the gas-phase dissociative ionization e⁻ + MoF(NH2) → Mo(NH2)⁺ + F + 2 e⁻ / r²SCAN-D4//ωB97X-D3(BJ) (remark: not checked against measurements) / thermochemical threshold energy at 0 K: 12.38 eV
the gas-phase ion-pair formation e⁻ + SeF2 → SeF⁺ + F⁻ + e⁻ / PBE0-D3(BJ)//ωB97X-D3(BJ) (remark: not checked against measurements) / thermochemical threshold energy at 0 K: 10.02 eV
gas-phase ion-pair formation e⁻ + RhCp(CO)(SMe2) → RhCp(CO)⁻ + Me2S⁺ + e⁻ / B2GP-PLYP-D3(BJ)//ωB97X-D3(BJ) (remark: not checked against measurements) / thermochemical threshold energy at 0 K: 8.86 eV
the gas-phase dissociative ionization e⁻ + Si(nPr)(OMe) → Si(nPr)⁺ + OCH3 + 2 e⁻ / ωB97M-V//ωB97X-D3(BJ) (remark: not checked against measurements) / thermochemical threshold energy at 0 K: 11.14 eV